DFT results

| crystal | system | theory | remark | binding energy before reaction (negative if bound) [eV] | energy of the separated products relative to the separated reactants [eV] | E_rxn at the most stable site found (separated products vs. separated reactants) [eV] | energy change from separated reactants to products still adsorbed on the surface [eV] | E_des (product) [eV] |
|---|---|---|---|---|---|---|---|---|
| α-cristobalite SiO2(101) surface with a single-silanol density of 4.9 nm⁻² | reaction O-Fe(C5H5)* + NH3 → O-Fe(NH2)* + CpH (co-reactant's ligand exchange; following O-H* + FeCp2 → O-Fe(C5H5)* + CpH; the grafted Fe is bonded to one O and one OH of the surface), 1.63 nm² slab cell | RPBE//r²SCAN+rVV10 | not checked against measurements | -0.45 | 0.42 | 0.41 | -0.01 | 0.43 |